Computed values

Within r2SCAN, MgOZr$_{3}$ [Pm$\bar{3}$m, No. 221] (remark: without LO-TO splitting) is found to have a highest Γ-point phonon frequency of 457 1/cm. BaCuGa [P$\bar{6}$m2, No. 187] was studied in SevenNet-l3i5 (machine-learned potential) (remark: doubtful: it relaxed to a cell whose proportions differ from the given one's by over 8%; without LO-TO splitting), where its highest Γ-point phonon frequency equals 178 1/cm. Sc2FeAuC [P4/mmm] (at 4 GPa) was studied in HSE06 (remark: without LO-TO splitting), where its highest Γ-point phonon frequency equals 843 1/cm. Within Stillinger-Weber (force field), ordered Cd$_{0.2}$Hg$_{0.8}$Se$_{0.6}$Te$_{0.4}$ [Imm2, No. 44] (remark: without LO-TO splitting) is found to have a highest Γ-point phonon frequency of 232 1/cm. ordered Ta$_{0.5}$Nb$_{0.5}$ [Fd$\bar{3}$m, No. 227] was studied in HSE06 (remark: without LO-TO splitting), where its highest Γ-point phonon frequency equals 205 1/cm. Within PET-OMAD-S (machine-learned potential), GaAlN2 [R-3m] (at 9 GPa) (remark: without LO-TO splitting) is found to have a highest Γ-point phonon frequency of 787 1/cm. Within PET-MAD-S 1.6 (machine-learned potential), CdCl$_{6}$InTl [P312, No. 149] (remark: without LO-TO splitting) is found to have a highest Γ-point phonon frequency of 272 1/cm. Within SG4, ordered Mg$_{0.5}$Cd$_{0.5}$Se$_{0.75}$Te$_{0.25}$ [Pm, No. 6] (remark: without LO-TO splitting) is found to have a highest Γ-point phonon frequency of 276 1/cm. Co$_{2}$RuSn [Fm$\bar{3}$m, No. 225] was studied in PET-OMat-S (machine-learned potential) (remark: without LO-TO splitting), where its highest Γ-point phonon frequency equals 210 1/cm. Within r²SCAN+D3(BJ)-ATM, CsAcTeSe [R3m] (remark: without LO-TO splitting) is found to have a highest Γ-point phonon frequency of 133 1/cm. Within SevenNet-0+D3(BJ) (machine-learned potential), Br$_{3}$F [Cmc2$_{1}$, No. 36] (remark: without LO-TO splitting) is found to have a highest Γ-point phonon frequency of 509 1/cm. Within PBEsol0, As$_{2}$BRb$_{3}$ [C2/c, No. 15] (under 1.5 GPa pressure) (remark: without LO-TO splitting) is found to have a highest Γ-point phonon frequency of 1027 1/cm.